## cubic MnFeAs (F-43m), Zn(Mn), 1 of 8 replaced
r2SCAN results
remark: doubtful
lattice constant a: 5.647 Å
mean distance from the doped site to its 4 nearest neighbours: 2.483 Å
change in volume per atom: 3.219 %

## orthorhombic FeCoSi(010) surface (Pnma), 3.7 Å thick film
PBEsol+SOC results
surface energy: 2.30 J/m²

## rhombohedral Ti4Co3 (R-3), Hf(Ti) (next to 7 Co and 7 Ti), 1 of 16 replaced
BEEF-vdW results
density of states within about 0.4 eV of the Fermi level: 1.179 states/eV per atom
spin polarisation near the Fermi level: 16.16 %
net spin moment of the cell: 6.873 μB
largest spin moment on one atom: 0.800 μB

## orthorhombic VNbO4(010) surface (Cmm2), 10.0 Å thick film
r2SCAN results
surface energy: 0.73 J/m²

## rhombohedral K2TlSbCl6 (R3)
LDA results
calculated widest gap near the Fermi level: 2.347 eV
calculated gap between filled and empty levels: 2.347 eV

## A15 Mo3Pt (Pm-3n), Co substituting for Pt, 1 in 8
r2SCAN results
lattice constant a: 4.973 Å
mean distance from the doped site to its 12 nearest neighbours: 2.734 Å
change in volume per atom: -0.674 %

## V4CoRh5Pt2 (C2/m)
PBEsol results
remark: doubtful: it relaxed to a cell whose proportions differ from the given one's by over 8%
volume: 13.2 Å³ per atom

## BaInP (Pnma)
r2SCAN+D3(BJ)+SOC results
density of states within about 0.4 eV of the Fermi level: 0.170 states/eV per atom

## cubic Fr2TlAlF6(110) surface (Fm-3m), 9.6 Å thick film
HISS results
calculated smallest direct gap: 5.809 eV

## Mg2B (P-3m1)
PBEsol results
volume: 15.7 Å³ per atom

## tetragonal Pt5PdCu4(110) surface (P4/mmm), 7.7 Å thick film
HSE06 results
remark: doubtful: it includes the strain energy of another functional's geometry
surface energy: 1.74 J/m²

## Pd2AgSb, (110)-cut slab, ~9 Å thick, indexed on the ordered crystal's axes, outermost Ag replaced by Li
PBEsol results
remark: doubtful
density of states within about 0.2 eV of the Fermi level: 0.414 states/eV per atom